First-principles data

We ran r2SCAN+rVV10 on a freestanding Hf₀.₅Zr₀.₅O₂ membrane with (010) faces and 6 cation layers, derived from the monoclinic P21/c polymorph (alternating Hf and Zr planes, -3% biaxial strain, clean surfaces) (remark: the same calculation in HSE06 missed its lab check; the k-mesh can miss a band edge) and found that its ionization energy from the bulk VBM at the surface with the higher vacuum level is 8.37 eV and its ionization energy (IE) from the bulk VBM to the lower of the two faces' vacuum levels is 8.33 eV. When a freestanding HfO₂ membrane with (001) faces and 8 cation layers, derived from the monoclinic P21/c polymorph (bare surfaces) is calculated with one-shot HSE06 on r2SCAN+rVV10 orbitals and geometries (remark: this method missed its lab check; the k-mesh can miss a band edge), the ionization energy (IE) from the bulk VBM to the mean vacuum level of the two faces is 8.49 eV. We ran r2SCAN+rVV10 on a free-standing (111) slab of cubic (Fm-3m) ZrO₂ with 5 cation layers (at -3% biaxial strain, bare, held to its symmetry) (remark: the same calculation in HSE06 missed its lab check; keeps its phase only while its symmetry is held; the k-mesh can miss a band edge) and found that its ionization energy (IE) from the bulk VBM to the mean vacuum level of the two faces is 7.47 eV.